DFT results

rhombohedral Mg3O6W (No. 146), Cl interstitial defect; r²SCAN, against HSE06's band edges; donor level below the CBM 2.24 eV; E_A − E_V 2.58 eV; distance of the deepest charge transition level from the closer band edge 2.24 eV